Zr4RuN2 (Cmcm), F-on-N substitution, 1 of 8 replaced | r2SCAN+SOC | average DOS within approximately ±0.4 eV of the Fermi level: 0.464 states/eV per atom
Cu9SbAs2S12 (I-42m), P-on-As substitution, 1 of 4 replaced | r²SCAN | average DOS within approximately ±0.4 eV of the Fermi level: 0.181 states/eV per atom
ordered PtGe0.5Si0.5 (Pmma), Ga-on-Ge substitution, 25% Ga substitution | DFT-LDA | average DOS within approximately ±0.4 eV of the Fermi level: 0.152 states/eV per atom
Sc2Rh3Ga (P-3m1) | vdW-DF2 | average DOS within approximately ±0.4 eV of the Fermi level: 0.337 states/eV per atom
Ir3PtCu4 (C2/m), Ag-on-Ir substitution (next to 8 Cu, 2 Ir and 2 Pt), 16.7% Ag substitution | WC | average DOS within approximately ±0.4 eV of the Fermi level: 0.913 states/eV per atom
HfPtNiZn (F-43m), neutral antisite Pt on the Hf sublattice, cell size N_atoms = 32 | BEEF-vdW | average DOS within approximately ±0.4 eV of the Fermi level: 0.582 states/eV per atom
Hf6IrSb2 (P31m), neutral vacancy on the Hf sublattice (14-fold site), cell size N_atoms = 27 | HSE | average DOS within approximately ±0.4 eV of the Fermi level: 0.498 states/eV per atom
Ti2Ga5 (P4/mbm) | HSE | average DOS within approximately ±0.4 eV of the Fermi level: 0.409 states/eV per atom
L12 PtNi3 (Pm-3m), As substituting for Pt, 1 in 8 | r²SCAN | average DOS within approximately ±0.4 eV of the Fermi level: 1.009 states/eV per atom | total spin magnetic moment of the cell: 21.49 μ_B | maximum local spin moment: 0.884 μ_B
Ba2AuIn3Al4 (P-4m2), neutral antisite In on the Al sublattice (site 2 of 3), cell size N_atoms = 30 | r²SCAN | average DOS within approximately ±0.4 eV of the Fermi level: 0.346 states/eV per atom
Ba2Pt5Au5 (Pmmm) | AM05 | average DOS within approximately ±0.4 eV of the Fermi level: 0.463 states/eV per atom
Ag2CuSnS4 (I-4) | r²SCAN | average DOS within approximately ±0.4 eV of the Fermi level: 0.571 states/eV per atom
antiperovskite La3InN (Pm-3m), neutral In vacancy, 40-atom cell | r²SCAN | average DOS within approximately ±0.4 eV of the Fermi level: 0.645 states/eV per atom
NbPd3 (Pmmn) | BEEF-vdW | average DOS within approximately ±0.4 eV of the Fermi level: 0.639 states/eV per atom
PdAgO3 (Cmmm) | HSEsol | average DOS within approximately ±0.4 eV of the Fermi level: 0.289 states/eV per atom
ZrPd3Ge2 (Pmc21), Na-on-Zr substitution, 1 of 4 replaced | HSE | average DOS within approximately ±0.4 eV of the Fermi level: 0.308 states/eV per atom